Task: estimate the r2SCAN+rVV10 result for a film of tetragonal SnF₄ (001) on rock-salt TbN (100).
Answer: work of separation per unit area 0.820 J/m², shortest interatomic distance across the interface 2.36 Å and potential step due to the interface dipole 3.25 eV

Q: What does r2SCAN+rVV10 give for Ga1 In1 O6 Te1 (space group P321, No. 150)?
A: The enthalpy of formation is -1.63 eV per atom.